[BEEF-vdW] CuHg2GaS4 [I-4, tetragonal]: bulk modulus = 55 GPa
[hybrid DFT (HSE06)] V2MoO6 [P42/mnm, tetragonal], (001) slab, 4.1 Å film: calculated band gap = 0.00 eV